Computed values

K₂Ce₂S₅ in Cmce, no. 64 / HSE06 hybrid DFT / calculated Eg (direct) 1.46 eV / calculated band gap with SOC 1.30 eV / calculated direct gap Eg,dir with spin-orbit coupling included 1.30 eV